Calculated properties

V substituting for Cu in 3R beta-CuCNS in R3m (6.25% V) was studied in PBEsol+SOC, where its net spin moment of the cell equals 4.001 μB, its largest spin moment on one atom equals 2.713 μB and its largest orbital moment on one atom, in size equals 0.138 μB.